{"formula": "fifth transition state in the aqueous cleavage of the Si-N bond of Si(NH2)2(OH)-NHSiH3 (a cluster model of silicon nitride) by OH⁻", "case": "4 further explicit waters, etchant at 1 mol/L, associative path; at this point: H transfer", "xc": "B3LYP-D4/C-PCM", "Si(central)–N(leaving) bond length [Å]": 2.090, "imaginary frequency magnitude [cm⁻¹]": 783}
{"formula": "W diffusion along the Σ5 (001) twist GB in fcc Rh", "xc": "DFT (PBEsol)", "remark": "the same calculation in r2SCAN missed its lab check", "energy difference between substitutional W and the most stable state of W there [eV]": 0.00, "energy of the W–vacancy complex on Rh sites above the most stable W configuration there [eV]": 1.47, "relative energy of the W interstitial or interstitialcy, referenced to the most stable W state there [eV]": 1.92}